{"formula": "rhombohedral CaAg4In2Ga", "sg": "R-3m", "xc": "r2SCAN meta-GGA", "mean Ca Bader volume [Å3]": 14.6, "mean Ag Bader volume [Å3]": 22.4, "mean In Bader volume [Å3]": 23.5, "mean Ga Bader volume [Å3]": 16.4}